Simulation summary

formula, case, functional, remark, ¹⁷O quadrupole coupling constant (C_Q) [MHz], electric field gradient asymmetry parameter
amorphous InGaZnO4 (cooled at 270 K/ps), "O atom (bonded to 1 In and 3 Zn; 2.90 Å from the defect) at interstitial H (charge -1; as H on metal; nearest metals Zn at 1.7 Å, In at 1.9 Å, Zn at 2.6 Å, Ga at 2.8 Å and Ga at 3.0 Å)", r²SCAN, such values missed their lab check; a learned potential made the glass; usually not the lowest form at this charge, -2.32, 0.84